| formula | case | functional | remark | bond length Al-F [Å] | shortest bond length Al-O [Å] | longest bond length Al-O [Å] | bond length Al-O (to the adsorbate) [Å] |
|---|---|---|---|---|---|---|---|
| non-crystalline Al2O3 carrying 7.2 fluorine atoms per nm² of surface | surface Al atom (bonded to F and 4 O, and to O of the adsorbate; 1.8 Å below the adsorbate-free surface's top heavy atom) beside intact adsorbed CoCp(CO)2, coverage 0.90 per nm² | r2SCAN+rVV10 | one small patch, and a learned potential made the glass; the surface is metastable, as it has a lower form; a bond of the surface opens | 1.81 | 1.83 | 2.08 | 1.99 |